DFT results

HF-induced splitting of In(OH)2(H2O)-NHIn(OH)2(H2O) (InN model cluster) at its In–N bond under aqueous conditions, 1 M etchant, 3 more waters treated explicitly, bond from the metal to the incoming group forms first
functional: r²SCAN-D4/SMD//B3LYP-D4
remark: this method missed its lab check; includes the metal's uptake of water; the metal may hold too few waters; forms with a further bridge, which can be much lower, were left out
complexation free energy at 25 °C (reactant complex minus separated reactants): -62.4 kJ/mol
ΔG of TS1 for In-F bond formation at 25 °C with respect to the separate reactants: -43.0 kJ/mol
ΔG of the intermediate vs. separated reactants (bond intact, new ligand other than H2O on the metal, 25 °C): -71.5 kJ/mol
G_rel of transition state 2 (H transfer and In–N bond rupture, 25 °C, zero at the isolated reactants): 1.6 kJ/mol
G(product complex) − G(separated reactants) at 25 °C: -66.9 kJ/mol

acid hydrolysis of the Ga–N bond in the GaN cluster model Ga(OH)2(H2O)-NH2 by aqueous H3O⁺, microsolvated by 3 additional H2O, c(etchant) = 1 mol/L, bond hydrolysis
functional: ωB97M-V/SMD//B3LYP-D4
remark: this method missed its lab check; includes the metal's uptake of water; the metal may hold too few waters
complexation free energy at 25 °C (reactant complex minus separated reactants): -1.2 kJ/mol
Gibbs energy of the transition state relative to the separated reactants (Ga-N breaks and H transfer, 25 °C): 40.4 kJ/mol
G(product complex) − G(separated reactants) at 25 °C: -5.8 kJ/mol

neutral hydrolysis of the B-F bond of [B(OH)3-F]⁻ in water, 3 further explicit waters, in pure water, dissociative path
functional: r²SCAN-D4/SMD//B3LYP-D4
remark: this method missed its lab check
complexation free energy at 25 °C (reactant complex minus separated reactants): 0.4 kJ/mol
Gibbs energy of the first transition state relative to the separated reactants (B-F breaks, 25 °C): 25.3 kJ/mol
ΔG(intermediate) vs. separated reactants (bond broken, site left vacant, 25 °C): -8.1 kJ/mol
ΔG(separated reactants → transition state 2) for forming the B–O bond at 25 °C: 30.3 kJ/mol
G(product complex) − G(separated reactants) at 25 °C: 25.2 kJ/mol

the aqueous cleavage of the In-N bond of In(OH)2(H2O)-NH2 (a cluster model of InN) by HF, 3 further explicit waters, etchant at 1 mol/L, a path on which the metal first binds the new group
functional: PBE0-D3(BJ)/SMD//B3LYP-D4
remark: this method missed its lab check; includes the metal's uptake of water; the metal may hold too few waters
complexation free energy at 25 °C (reactant complex minus separated reactants): -22.3 kJ/mol
ΔG of TS1 for In-F bond formation at 25 °C with respect to the separate reactants: -3.1 kJ/mol
ΔG of the intermediate vs. separated reactants (bond intact, new ligand other than H2O on the metal, 25 °C): -30.9 kJ/mol
relative free energy of TS2 at 25 °C (In-N cleavage, separated reactants taken as zero): 16.5 kJ/mol
G(product complex) − G(separated reactants) at 25 °C: -12.0 kJ/mol

cleavage of the Si–O bond by aqueous HF2⁻ in the Si(OH)F2-OSiH3 cluster model of SiO2, associative pathway, 2 additional explicit waters, etchant concentration 1 mol/L
functional: PBE0-D3(BJ)/SMD//B3LYP-D4
remark: this method missed its lab check
complexation free energy at 25 °C (reactant complex minus separated reactants): 10.6 kJ/mol
ΔG of TS1 for Si-F bond formation at 25 °C with respect to the separate reactants: 23.1 kJ/mol
Gibbs free energy at 25 °C of adduct intermediate Int1 referenced to the infinitely separated reactants: -3.4 kJ/mol
ΔG(isolated reactants → TS2) at 25 °C (Si-F formation and 3 H transfers in TS2): 36.9 kJ/mol
relative Gibbs energy of the adduct INT2 (25 °C, separated reactants as zero): -11.8 kJ/mol
G_rel of the 3rd TS (3 H transfers, T = 25 °C, separated reactants as reference): 20.3 kJ/mol

the aqueous cleavage of the Si-O bond of Si(OPO(OH)2)(OSiH3)2-OSiH3 (a cluster model of SiO2) by acid hydrolysis with H3O⁺, 3 further explicit waters, etchant at 1 mol/L, associative path
functional: r²SCAN-D4/SMD//B3LYP-D4
remark: this method missed its lab check; probably too high, as the hydronium must stay beside the bond
complexation free energy at 25 °C (reactant complex minus separated reactants): -1.2 kJ/mol
ΔG of TS1 for Si-O bond formation at 25 °C with respect to the separate reactants: 55.7 kJ/mol
Gibbs free energy at 25 °C of adduct intermediate Int1 referenced to the infinitely separated reactants: 49.3 kJ/mol
ΔG of TS2 vs. separated reactants (H transfer, 25 °C): 59.8 kJ/mol
relative Gibbs energy of the adduct INT2 (25 °C, separated reactants as zero): 61.2 kJ/mol
Gibbs energy ΔG at 25 °C of transition state 3 (silicon–oxygen bond cleavage accompanied by hydrogen transfer) referenced to infinitely separated reactants: 60.1 kJ/mol

aqueous-phase Ge–Ge cleavage reaction of Ge(GeH3)2F-GeH3 (a cluster model for Ge) with HF, extra explicit H2O: 3, etchant: 1 mol/L, pathway: direct, no adduct
functional: PBE0-D3(BJ)/SMD//B3LYP-D4
remark: this method missed its lab check
complexation free energy at 25 °C (reactant complex minus separated reactants): 20.7 kJ/mol
G(TS) − G(separated reactants) at 25 °C for forming Ge-F, breaking Ge-Ge and transferring 4 H: 152.2 kJ/mol
G(product complex) − G(separated reactants) at 25 °C: 34.6 kJ/mol

HCl-induced splitting of MoO2(OH)-OMoO2OH (MoO3 model cluster) at its Mo–O bond under aqueous conditions, explicit solvation by 3 extra waters, 1 molar etchant in preassociated form, bond from metal to entering group formed first
functional: PBE0-D3(BJ)/SMD//B3LYP-D4
remark: this method missed its lab check; includes the metal's uptake of water; the metal may hold too few waters; forms with a further bridge, which can be much lower, were left out
complexation free energy at 25 °C (reactant complex minus separated reactants): -10.1 kJ/mol
ΔG of TS1 for Mo-Cl bond formation at 25 °C with respect to the separate reactants: 13.6 kJ/mol
Gibbs energy change at 25 °C from the separated reactants to the first intermediate (bond uncleaved, metal bearing a new group other than water): -9.5 kJ/mol
ΔG of TS2 vs. separated reactants (H transfer, 25 °C): 24.5 kJ/mol
ΔG of the second intermediate vs. separated reactants (bond intact, new ligand other than H2O on the metal, 25 °C): 27.5 kJ/mol
Gibbs free energy of TS3 (Mo-O bond cleavage) relative to the separated reactants at 25 °C: 72.9 kJ/mol

the aqueous cleavage of the Si-O bond of Si(CH3)3-OSi(CH3)3 by water, 3 further explicit waters, in pure water, direct path with no adduct
functional: ωB97M-V/SMD//B3LYP-D4
remark: this method missed its lab check
complexation free energy at 25 °C (reactant complex minus separated reactants): 21.0 kJ/mol
Gibbs free energy of the transition state (Si–O formation, Si–O cleavage and 4 H transfers) relative to the separated reactants at 25 °C: 162.8 kJ/mol
G(product complex) − G(separated reactants) at 25 °C: 30.0 kJ/mol

reaction of water with Si(OH)3–CH2SiH3 (model compound for SiC or SiCO) that cleaves the Si–C linkage in aqueous solution, 3 additional explicit water molecules, pure water, associative mechanism
functional: ωB97M-V/C-PCM//B3LYP-D4
remark: this method missed its lab check
complexation free energy at 25 °C (reactant complex minus separated reactants): 10.4 kJ/mol
ΔGIM relative to the sum of the isolated reactants (adduct intermediate, T = 25 °C): 116.2 kJ/mol
free energy of the second transition state (Si–C bond breaking, 2 hydrogen transfers) with respect to the isolated reactants at 25 °C: 191.3 kJ/mol
G(product complex) − G(separated reactants) at 25 °C: -68.5 kJ/mol

aqueous cleavage of the Si-O bond of Si(OH)3-OH by two HF, 3 extra explicit H2O, [preassociated etchant] = 1 M, associative mechanism
functional: DLPNO-CCSD(T)/CBS//B3LYP-D4 plus ωB97M-V/SMD solvation
remark: this method missed its lab check
complexation free energy at 25 °C (reactant complex minus separated reactants): 32.9 kJ/mol
Gibbs free energy difference ΔG at 25 °C of transition state 1 (Si-F formation accompanied by H transfer) with respect to the sum of the isolated reactants: 64.9 kJ/mol
Gibbs free energy at 25 °C of adduct intermediate Int1 referenced to the infinitely separated reactants: 38.8 kJ/mol
relative Gibbs energy of TS2 (3 H transfers, 25 °C, separated reactants = 0): 45.7 kJ/mol
relative Gibbs energy of the adduct INT2 (25 °C, separated reactants as zero): 20.1 kJ/mol
Gibbs free energy of TS3 (Si-O bond cleavage) relative to the separated reactants at 25 °C: 28.7 kJ/mol

aqueous cleavage of the Ge-O bond of Ge(OH)3-OSiH3 (a cluster model of SiGe's oxide) by acetic acid, associative pathway, 3 additional explicit waters, etchant concentration 1 mol/L
functional: PBE0-D3(BJ)/SMD//B3LYP-D4
remark: this method missed its lab check
complexation free energy at 25 °C (reactant complex minus separated reactants): 17.2 kJ/mol
Gibbs free energy at 25 °C of adduct intermediate Int1 referenced to the infinitely separated reactants: 33.4 kJ/mol
ΔG of TS2 vs. separated reactants (H transfer, 25 °C): 55.3 kJ/mol
relative Gibbs energy of the adduct INT2 (25 °C, separated reactants as zero): 49.1 kJ/mol
Gibbs free energy of TS3 (Ge-O bond cleavage) relative to the separated reactants at 25 °C: 50.2 kJ/mol
G(product complex) − G(separated reactants) at 25 °C: 31.3 kJ/mol

attack of OH⁻, accompanied by N(CH3)4⁺, that cleaves the Si–O bond of Si(OH)2F-OSi(OH)3 (a molecular model of SiO2) in water, 3 extra explicit H2O, [preassociated etchant] = 1 M, associative mechanism
functional: ωB97M-V/SMD//B3LYP-D4
remark: this method missed its lab check
complexation free energy at 25 °C (reactant complex minus separated reactants): -47.1 kJ/mol
Gibbs free energy difference ΔG at 25 °C of transition state 1 (Si-O formation accompanied by H transfer) with respect to the sum of the isolated reactants: -8.9 kJ/mol
ΔGIM relative to the sum of the isolated reactants (adduct intermediate, T = 25 °C): -45.9 kJ/mol
relative free energy of TS2 at 25 °C (Si-O cleavage, separated reactants taken as zero): -4.0 kJ/mol
G(product complex) − G(separated reactants) at 25 °C: -30.7 kJ/mol

cleavage of the Si–Ge bond by aqueous HF2⁻ in the Si(GeH3)2(OH)-GeH3 cluster model of SiGe, associative pathway, 3 additional explicit waters, etchant concentration 1 mol/L
functional: ωB97M-V/SMD//B3LYP-D4
remark: this method missed its lab check
complexation free energy at 25 °C (reactant complex minus separated reactants): 19.2 kJ/mol
Gibbs free energy of the first transition state (Si-F bond formation and 2 H transfers) relative to the separated reactants at 25 °C: 54.1 kJ/mol
Gibbs free energy at 25 °C of adduct intermediate Int1 referenced to the infinitely separated reactants: 41.9 kJ/mol
relative free energy of TS2 at 25 °C (Si-Ge cleavage, separated reactants taken as zero): 52.7 kJ/mol
INT3 free energy at 25 °C referenced to infinitely separated reactants (after bond scission, with a new group on the reaction center): 63.0 kJ/mol
ΔG(isolated reactants → H-transfer TS4) at 25 °C: 66.0 kJ/mol

aqueous-phase hydrolysis by H2O of the Si–N bond of the SiO_xN_y model cluster Si(OSiH3)(NH2)2-NHSiH3, 3 additional explicit water molecules, pure water, associative mechanism
functional: ωB97M-V/C-PCM//B3LYP-D4
remark: this method missed its lab check
complexation free energy at 25 °C (reactant complex minus separated reactants): 18.6 kJ/mol
ΔG of TS1 for Si-O bond formation at 25 °C with respect to the separate reactants: 86.5 kJ/mol
Gibbs free energy at 25 °C of adduct intermediate Int1 referenced to the infinitely separated reactants: -2.8 kJ/mol
relative Gibbs energy of the adduct INT2 (25 °C, separated reactants as zero): 49.7 kJ/mol
free energy of adduct intermediate IM3 with respect to the isolated reactants at 25 °C: 26.6 kJ/mol
G_rel of the 4th TS (Si–N bond-breaking step, 25 °C, separated reactants as reference): 31.2 kJ/mol

acid-assisted hydrolytic rupture of the Si–Br bond in SiH(SiH3)2–Br (a cluster mimicking halogen-etched silicon) by the H3O⁺ ion in aqueous media, associative pathway, 3 additional explicit waters, etchant concentration 1 mol/L
functional: PBE0-D3(BJ)/SMD//B3LYP-D4
remark: this method missed its lab check; probably too high, as the hydronium must stay beside the bond
complexation free energy at 25 °C (reactant complex minus separated reactants): 36.2 kJ/mol
ΔGIM relative to the sum of the isolated reactants (adduct intermediate, T = 25 °C): 53.9 kJ/mol
G_rel of transition state 2 (H transfer and Si–Br bond rupture, 25 °C, zero at the isolated reactants): 56.9 kJ/mol
G(product complex) − G(separated reactants) at 25 °C: 48.9 kJ/mol

Si–N bond cleavage by aqueous NH2O⁻ in the silicon nitride cluster model Si(OH)3-NH2, associative pathway, 3 additional explicit waters, etchant concentration 1 mol/L
functional: ωB97M-V/C-PCM//B3LYP-D4
remark: this method missed its lab check
complexation free energy at 25 °C (reactant complex minus separated reactants): -24.5 kJ/mol
ΔG of TS1 for Si-O bond formation at 25 °C with respect to the separate reactants: 17.6 kJ/mol
Gibbs free energy at 25 °C of adduct intermediate Int1 referenced to the infinitely separated reactants: 5.4 kJ/mol
ΔG of TS2 vs. separated reactants (H transfer, 25 °C): 16.3 kJ/mol
relative Gibbs energy of the adduct INT2 (25 °C, separated reactants as zero): 0.8 kJ/mol
Gibbs free energy of TS3 (H transfer) relative to the separated reactants at 25 °C: 5.2 kJ/mol

Si–N bond cleavage by aqueous HF2⁻ in the silicon nitride cluster model Si(NH2)3-NHSiF3, associative pathway, 3 additional explicit waters, etchant concentration 1 mol/L
functional: ωB97M-V/C-PCM//B3LYP-D4
remark: this method missed its lab check
complexation free energy at 25 °C (reactant complex minus separated reactants): 28.6 kJ/mol
ΔG of TS1 for Si-F bond formation at 25 °C with respect to the separate reactants: 61.1 kJ/mol
Gibbs free energy at 25 °C of adduct intermediate Int1 referenced to the infinitely separated reactants: -25.7 kJ/mol
relative Gibbs energy of TS2 (2 H transfers, 25 °C, separated reactants = 0): 50.2 kJ/mol
relative Gibbs energy of the adduct INT2 (25 °C, separated reactants as zero): 48.4 kJ/mol
G(product complex) − G(separated reactants) at 25 °C: -0.4 kJ/mol

the aqueous cleavage of the Ge-Sn bond of GeH3-SnH3 (a cluster model of GeSn) by F⁻, 3 further explicit waters, etchant at 1 mol/L, direct path with no adduct
functional: LC-ωPBE-D3(BJ)/SMD//B3LYP-D4
remark: this method missed its lab check
complexation free energy at 25 °C (reactant complex minus separated reactants): 33.3 kJ/mol
Gibbs energy of the first transition state relative to the separated reactants (Ge-F forms, Ge-O forms and Ge-Sn breaks, 25 °C): 139.8 kJ/mol
intermediate free energy referenced to the free reactants (bond broken, entering group bonded to the centre, 25 °C): 125.9 kJ/mol
ΔG of TS2 vs. separated reactants (H transfer, 25 °C): 155.5 kJ/mol
G(product complex) − G(separated reactants) at 25 °C: 81.7 kJ/mol

aqueous cleavage of the Si-O bond of Si(CH3)3-OSi(OH)3 (a cluster model of a silylated oxide or low-k film) by F⁻, associative pathway, 3 additional explicit waters, etchant concentration 1 mol/L
functional: ωB97M-V/SMD//B3LYP-D4
remark: this method missed its lab check
complexation free energy at 25 °C (reactant complex minus separated reactants): 17.8 kJ/mol
ΔG of TS1 for Si-F bond formation at 25 °C with respect to the separate reactants: 87.5 kJ/mol
ΔGIM relative to the sum of the isolated reactants (adduct intermediate, T = 25 °C): 75.1 kJ/mol
relative free energy of TS2 at 25 °C (Si-O cleavage, separated reactants taken as zero): 80.6 kJ/mol
G(product complex) − G(separated reactants) at 25 °C: 54.2 kJ/mol

aqueous cleavage of the Si-H bond of Si(BH3⁻)(SiH3)(OH)-H (a cluster model of silicon with boron) by HF2⁻, extra explicit H2O: 3, etchant: 1 mol/L, pathway: direct, no adduct
functional: ωB97M-V/C-PCM//B3LYP-D4
remark: this method missed its lab check; continuum solvation is poor at so high a charge
complexation free energy at 25 °C (reactant complex minus separated reactants): 26.2 kJ/mol
Gibbs free energy of activation for Si–F bond formation, Si–H bond cleavage and H transfer at 25 °C relative to the separated reactants: 105.1 kJ/mol
G(product complex) − G(separated reactants) at 25 °C: -64.3 kJ/mol

aqueous HF + H3PO4 etch step that breaks the Si-O bond of the SiO2 model cluster Si(OSiH3)3-OH, 3 extra explicit H2O, [preassociated etchant] = 1 M, associative mechanism
functional: ωB97M-V/SMD//B3LYP-D4
remark: this method missed its lab check
complexation free energy at 25 °C (reactant complex minus separated reactants): 19.8 kJ/mol
Gibbs free energy difference ΔG at 25 °C of transition state 1 (Si-F formation accompanied by H transfer) with respect to the sum of the isolated reactants: 54.5 kJ/mol
Gibbs free energy at 25 °C of adduct intermediate Int1 referenced to the infinitely separated reactants: 48.6 kJ/mol
relative Gibbs energy of the adduct INT2 (25 °C, separated reactants as zero): 43.1 kJ/mol
free energy of adduct intermediate IM3 with respect to the isolated reactants at 25 °C: 34.3 kJ/mol
G_rel of the 4th TS (Si–O bond-breaking step, 25 °C, separated reactants as reference): 37.5 kJ/mol

Ga(OH)2(H2O)-AsH2 + Br2 reaction in water (Ga–As bond oxidation, cluster model of GaAs), 3 additional explicit water molecules, 1 M etchant, stepwise oxidation
functional: ωB97M-V/SMD//B3LYP-D4
remark: this method missed its lab check; includes the metal's uptake of water; the metal may hold too few waters
complexation free energy at 25 °C (reactant complex minus separated reactants): 11.3 kJ/mol
Gibbs energy of the first intermediate relative to the separated reactants (with the bond whole and no new group other than water on the metal after the oxidant has split, 25 °C): -129.5 kJ/mol
Gibbs energy of the second intermediate relative to the separated reactants (with the bond whole and no new group other than water on the metal after the oxidant has split, 25 °C): -152.9 kJ/mol
Gibbs energy of the third transition state relative to the separated reactants (Ga-Br forms, Ga-As breaks and As-Br breaks, 25 °C): -143.9 kJ/mol
G(product complex) − G(separated reactants) at 25 °C: -229.6 kJ/mol

aqueous cleavage of the Si-O bond of Si(CH3)3-OSi(OH)3 (a cluster model of a silylated oxide or low-k film) by water (helped by NH3), extra explicit H2O: 3, etchant: 1 mol/L, pathway: direct, no adduct
functional: ωB97M-V/SMD//B3LYP-D4
remark: this method missed its lab check
complexation free energy at 25 °C (reactant complex minus separated reactants): 17.0 kJ/mol
Gibbs energy of the transition state relative to the separated reactants (Si-O forms, Si-O breaks and H transfer, 25 °C): 89.9 kJ/mol
G(product complex) − G(separated reactants) at 25 °C: 27.6 kJ/mol

the aqueous cleavage of the Si-O bond of Si(OCH3)2(CH=CH2)-OCH3 by OH⁻, 3 further explicit waters, etchant at 1 mol/L, associative path
functional: ωB97M-V/SMD//B3LYP-D4
remark: this method missed its lab check
complexation free energy at 25 °C (reactant complex minus separated reactants): 33.8 kJ/mol
ΔG of TS1 for Si-O bond formation at 25 °C with respect to the separate reactants: 69.3 kJ/mol
ΔGIM relative to the sum of the isolated reactants (adduct intermediate, T = 25 °C): 20.0 kJ/mol
G_rel of transition state 2 (H transfer and Si–O bond rupture, 25 °C, zero at the isolated reactants): 40.6 kJ/mol
G(product complex) − G(separated reactants) at 25 °C: -15.2 kJ/mol

aqueous cleavage of the B-N bond of B(OH)2-NHBH2 (a cluster model of boron nitride) by OH⁻, associative pathway, 3 additional explicit waters, etchant concentration 1 mol/L
functional: ωB97M-V/C-PCM//B3LYP-D4
remark: this method missed its lab check
complexation free energy at 25 °C (reactant complex minus separated reactants): 0.5 kJ/mol
Gibbs free energy difference ΔG at 25 °C of transition state 1 (B-O formation accompanied by H transfer) with respect to the sum of the isolated reactants: 44.9 kJ/mol
ΔGIM relative to the sum of the isolated reactants (adduct intermediate, T = 25 °C): -12.3 kJ/mol
G_rel of transition state 2 (H transfer and B–N bond rupture, 25 °C, zero at the isolated reactants): 77.8 kJ/mol
G(product complex) − G(separated reactants) at 25 °C: -35.2 kJ/mol

the aqueous cleavage of the Si-C bond of Si(OH)3-CH3 (a cluster model of a low-k organosilicate) by OH⁻, 3 further explicit waters, etchant at 1 mol/L, associative path
functional: DLPNO-CCSD(T)/CBS//B3LYP-D4 plus ωB97M-V/SMD solvation
remark: this method missed its lab check
complexation free energy at 25 °C (reactant complex minus separated reactants): 0.6 kJ/mol
ΔG of TS1 for Si-O bond formation at 25 °C with respect to the separate reactants: 54.2 kJ/mol
ΔGIM relative to the sum of the isolated reactants (adduct intermediate, T = 25 °C): 36.8 kJ/mol
G(TS2) − ΣG(isolated reactants) for Si–C bond breaking with H transfer at 25 °C: 124.9 kJ/mol
G(product complex) − G(separated reactants) at 25 °C: -102.3 kJ/mol

splitting of Si(CH3)3–OH (a cluster mimicking low-k organosilica) at the Si–O bond by HF under aqueous conditions, extra explicit H2O: 3, etchant: 1 mol/L, pathway: direct, no adduct
functional: ωB97M-V/C-PCM//B3LYP-D4
remark: this method missed its lab check
complexation free energy at 25 °C (reactant complex minus separated reactants): 24.8 kJ/mol
Gibbs free energy of the transition state (Si–F formation, Si–O cleavage) relative to the separated reactants at 25 °C: 119.3 kJ/mol
G(product complex) − G(separated reactants) at 25 °C: 5.8 kJ/mol

Ga-As bond breaking by H2O in the water-solvated Ga(OH)2(H2O)-AsH2 cluster model of GaAs, microsolvated by 6 additional waters, hydrolysis in pure water
functional: ωB97M-V/SMD//B3LYP-D4
remark: this method missed its lab check; includes the metal's uptake of water; the metal may hold too few waters
complexation free energy at 25 °C (reactant complex minus separated reactants): -6.3 kJ/mol
ΔG‡ of the first step (H transfer) measured from the separated reactants at 25 °C: 72.3 kJ/mol
relative Gibbs free energy of the intermediate at 25 °C (bond not yet cleaved, nothing new on the metal centre apart from water, separated reactants = 0): 13.1 kJ/mol
G(product complex) − G(separated reactants) at 25 °C: -5.0 kJ/mol

Ge-H bond oxidation by H2O2 in water (SiGe cluster model Ge(SiH3)3-H), oxidation by a one-step mechanism, 1 mol dm⁻³ etchant, 3 explicit water molecules added
functional: ωB97M-V/SMD//B3LYP-D4
remark: this method missed its lab check
complexation free energy at 25 °C (reactant complex minus separated reactants): 29.6 kJ/mol
G(product complex) − G(separated reactants) at 25 °C: -326.6 kJ/mol

HF-induced splitting of In(OH)F(H2O)-NHIn(OH)2(H2O) (InN model cluster) at its In–N bond under aqueous conditions, 1 M etchant, 3 more waters treated explicitly, bond from the metal to the incoming group forms first
functional: PBE0-D3(BJ)/SMD//B3LYP-D4
remark: this method missed its lab check; includes the metal's uptake of water; the metal may hold too few waters; forms with a further bridge, which can be much lower, were left out
complexation free energy at 25 °C (reactant complex minus separated reactants): -47.7 kJ/mol
Gibbs free energy change from the isolated reactants to the first transition state, where the indium–fluorine bond forms and the indium–oxygen bond breaks, at 25 °C: -7.7 kJ/mol
ΔG of the intermediate vs. separated reactants (bond intact, new ligand other than H2O on the metal, 25 °C): -53.9 kJ/mol
G_rel of transition state 2 (H transfer and In–N bond rupture, 25 °C, zero at the isolated reactants): 5.2 kJ/mol
G(product complex) − G(separated reactants) at 25 °C: -58.0 kJ/mol

the aqueous cleavage of the Si-C bond of Si(OH)3-CH2SiH3 (a cluster model of SiC or SiCO) by F⁻ with NH4⁺, 3 further explicit waters, etchant at 1 mol/L, its parts already together, associative path
functional: PBE0-D3(BJ)/SMD//B3LYP-D4
remark: this method missed its lab check
complexation free energy at 25 °C (reactant complex minus separated reactants): 10.4 kJ/mol
ΔG of TS1 for Si-F bond formation at 25 °C with respect to the separate reactants: 53.4 kJ/mol
ΔGIM relative to the sum of the isolated reactants (adduct intermediate, T = 25 °C): 39.1 kJ/mol
G(TS2) − ΣG(isolated reactants) for Si–C bond breaking with H transfer at 25 °C: 134.4 kJ/mol
G(product complex) − G(separated reactants) at 25 °C: -57.8 kJ/mol